crystal; space group; theory; remark; result
Zn7S2Se3Te2; R3m; r2SCAN+rVV10; -; hole effective mass mh* harmonically averaged over directions 0.307 mₑ
NaLiZnSe2; P3m1; mBJ; -; hole effective mass mh* harmonically averaged over directions 0.836 mₑ
BeAu2SiTe4; I-4; TASK; -; hole effective mass mh* harmonically averaged over directions 0.197 mₑ
SrCdAsI; R-3m; r2SCAN+D3(BJ); -; hole effective mass mh* harmonically averaged over directions 0.339 mₑ
KLiO; F-43m; rSCAN; -; hole effective mass mh* harmonically averaged over directions 5.872 mₑ
Tl2Se5; I4/m; r2SCAN meta-GGA; -; "hole effective mass mh* harmonically averaged over directions 0.608 mₑ; G_Hill 13.82 GPa; Young's modulus E in the Hill approximation 33.68 GPa; elastic stiffness coefficient c11 41.36 GPa; elastic stiffness coefficient c12 -0.73 GPa"
Na2InGaH4; Amm2; TASK; -; hole effective mass mh* harmonically averaged over directions 0.263 mₑ
CsLiHgTe2; I-4m2; GGA-PBEsol; -; "hole effective mass mh* harmonically averaged over directions 0.234 mₑ; G_Hill 11.87 GPa; Young's modulus E in the Hill approximation 29.88 GPa; elastic stiffness coefficient c11 45.50 GPa; elastic stiffness coefficient c12 7.99 GPa"
Ba4Zn3HgAs4; P1; GGA-PBEsol; -; "hole effective mass mh* harmonically averaged over directions 0.645 mₑ; G_Hill 18.96 GPa; Young's modulus E in the Hill approximation 49.60 GPa; Poisson's ratio (Hill) 0.308; longitudinal wave velocity of the polycrystalline aggregate 3.335 km s⁻¹"
InAl2SbAs2; P3m1; TM; -; hole effective mass mh* harmonically averaged over directions 0.185 mₑ
Sr2PbO4; P2_1/m; GGA-PBEsol; doubtful; hole effective mass mh* harmonically averaged over directions 2.922 mₑ
LiSrAs; P6_3/mmc; DFT-LDA; -; hole effective mass mh* harmonically averaged over directions 0.193 mₑ
BeZn3S2TeSe; Amm2; r2SCAN meta-GGA; -; "hole effective mass mh* harmonically averaged over directions 0.351 mₑ; highest Γ-point phonon frequency of the simulation cell 495.2 1/cm; mixing energy relative to BeZn3S2Se2 and BeZn3S2Te2 in the Amm2 structure -11.38 meV atom⁻¹"
Cs2SnI3Br; I4mm; r2SCAN meta-GGA; -; hole effective mass mh* harmonically averaged over directions 0.140 mₑ
SbGaSSe2; R3m; r2SCAN meta-GGA; doubtful; hole effective mass mh* harmonically averaged over directions 0.931 mₑ
Ba2MgS3; P-3m1; vdW-DF-C09; -; hole effective mass mh* harmonically averaged over directions 0.488 mₑ
Cd4HgSe2Te3; R3m; EV93; -; hole effective mass mh* harmonically averaged over directions 0.183 mₑ
Cs2GeCl4Br2; I4/mmm; MS-PBEl; doubtful; hole effective mass mh* harmonically averaged over directions 2.450 mₑ
Rb3K3OTe2; Fmm2; WC; -; hole effective mass mh* harmonically averaged over directions 0.648 mₑ
CsLi2TaS4; I-42m; GGA-PBEsol; -; "hole effective mass mh* harmonically averaged over directions 1.149 mₑ; G_Hill 9.62 GPa; Young's modulus E in the Hill approximation 25.73 GPa; elastic stiffness coefficient c11 44.18 GPa; elastic stiffness coefficient c12 28.12 GPa; elastic stiffness coefficient c13 14.62 GPa"
ZrSi2C3; I-4m2; r2SCAN meta-GGA; doubtful; hole effective mass mh* harmonically averaged over directions 0.624 mₑ
RbLaO2; R-3m; DFT-LDA; -; hole effective mass mh* harmonically averaged over directions 1.137 mₑ
Cd8S6TeSe; Pm; vdW-DF3-opt1; -; hole effective mass mh* harmonically averaged over directions 0.265 mₑ
SrSiN2; I-42d; r2SCAN meta-GGA; -; hole effective mass mh* harmonically averaged over directions 1.255 mₑ